Calculated properties

We ran PBEsol ΔSCF on r2SCAN+rVV10 geometries on a surface O atom (bonded to Al, and to P of the adsorbate; accepting an H bond from O; 0.3 Å above the adsorbate-free surface's top heavy atom) beside reacted PCl3 (split into Cl2P (on O) and HCl (with H from the slab, with no bond to the surface)) on hydroxylated α-Al$_2$O$_3$(0001) slab carrying 15.3 bridging OH groups per square nanometer of surface (adsorbed at an areal density of 0.73/nm²) (remark: its lab check passed, but had no case like this; other products may be lower) and found that its oxygen 1s ionisation energy referred to the adsorbate-free surface's vacuum level after calibration against a single measured line is 536.01 eV and its XPS chemical shift of O 1s from the substrate component is 1.67 eV.
When a surface O atom (bonded to H and 2 Hf; donating an H bond to S; 0.1 Å above the adsorbate-free surface's top heavy atom) beside reacted EtSH (split into C2H5S (on Hf) and H (on O)) on bare monoclinic HfO2(-111) (coverage 0.76 per nm²) is calculated with HSE06 ΔSCF on r2SCAN+rVV10 geometries (remark: its lab check passed, but had no case like this; other products may be lower), the oxygen 1s ionisation energy referred to the adsorbate-free surface's vacuum level after calibration against a single measured line is 536.83 eV and the XPS chemical shift of O 1s from the substrate component is 1.35 eV.
We ran PBEsol ΔSCF on r2SCAN+rVV10 geometries on a surface O atom (bonded to Si, and to Hf of the adsorbate; 0.2 Å below the adsorbate-free surface's top heavy atom) beside the adsorbed product of the step O-H* + HfCl4 → O-HfCl3* + HCl on dried amorphous SiO2, with strained, exposed Si and 1.4 free OH per nm² (coverage 0.69 per nm²) (remark: its lab check passed, but had no case like this; one small patch, and a learned potential made the glass; the surface is metastable, as it has a lower form; the product may have lower forms) and found that its oxygen 1s ionisation energy referred to the adsorbate-free surface's vacuum level after calibration against a single measured line is 537.67 eV and its XPS chemical shift of O 1s from the substrate component is -0.51 eV.
We ran r2SCAN ΔSCF on r2SCAN+rVV10 geometries on an O atom (in C5H8O2; bonded to H and C; donating an H bond to O) of reacted acetylacetone (enol) (inserted into a surface Ge-Si bond) on Si$_{0.5}$Ge$_{0.5}$(100) with Si–OH and Ge–H on every dimer, alternating sides along the dimer row (adsorbed at an areal density of 0.82/nm²) (remark: one random arrangement of the alloy; other products may be lower) and found that its oxygen 1s ionisation energy referred to the adsorbate-free surface's vacuum level after calibration against a single measured line is 537.34 eV.
We ran PBEsol ΔSCF on r2SCAN+rVV10 geometries on an O atom (bonded to H and C; donating an H bond to O) of intact adsorbed EtCOOH on O-covered Mo(110) (0.50 ML, threefold sites, 2×1) (adsorbed at an areal density of 0.89/nm²) (remark: its lab check passed, but had no case like this) and found that its oxygen 1s electron binding energy below the Fermi level after calibration against a single experimental peak is 533.34 eV.
We ran PBEsol ΔSCF on r2SCAN+rVV10 geometries on a surface O atom (bonded to 2 H and In; donating an H bond to O; 0.2 Å above the adsorbate-free surface's top heavy atom) beside intact adsorbed SiHCl3 on amorphous InGaZnO4 with 6.9 OH per nm² (coverage 0.86 per nm²) (remark: its lab check passed, but had no case like this; one small patch, and a learned potential made the glass; the surface is metastable, as it has a lower form; at best metastable, as a reacted form is lower; a bond of the surface opens) and found that its oxygen 1s ionisation energy referred to the adsorbate-free surface's vacuum level after calibration against a single measured line is 538.41 eV and its XPS chemical shift of O 1s from the substrate component is 3.76 eV.
When an O atom (bonded to 3 Rh of the surface) of adsorbed atomic O on clean (111) surface of rhodium (adsorbed at an areal density of 1.01/nm²) is calculated with PBEsol ΔSCF on r2SCAN+rVV10 geometries, the oxygen 1s electron binding energy below the Fermi level after calibration against a single experimental peak is 530.19 eV.